Simulation summary

With the learned potential PET-OMATPES, at its own relaxed structure and not DFT's, we obtain for V7N8 (space group Fm-3m, No. 225) a MLIP-relaxed volume of 8.92 Å³ per atom, a formation energy from a machine learning potential at its own optimized geometries of -1.104 eV per atom and a MLIP energy above competing phases (MLIP-relaxed structures) of 132 meV/atom.
Calculations on Ra2ThC6 (space group C2/c, No. 15) with the learned potential PET-MAD, at its own relaxed structure and not DFT's yield a MLIP-relaxed volume of 20.99 Å³ per atom and a formation energy from a machine learning potential at its own optimized geometries of -0.026 eV per atom.
With the learned potential PET-MAD, at its own relaxed structure and not DFT's, we obtain for BaIrBe (space group Cmce) a MLIP-relaxed volume of 23.05 Å³ per atom, a formation energy from a machine learning potential at its own optimized geometries of -0.293 eV per atom and a MLIP energy above competing phases (MLIP-relaxed structures) of 155 meV/atom.